amorphous phase of InGaZnO₄ (270 K/ps quench), In atom (bonded to 5 O; 3.55 Å from the defect) at an O vacancy holding two H (charge +2; as one H on metal and a hydroxyl; the missing O was bonded to 1 In, 1 Ga and 2 Zn; nearest metals Ga at 1.8 Å, In at 2.1 Å, Zn at 2.4 Å, Zn at 2.5 Å and In at 3.5 Å) by LAK on r²SCAN geometries (remark: such values missed their lab check, which had only other elements; a learned potential made the glass) -> ¹¹⁵In NQCC (C_Q) 124 MHz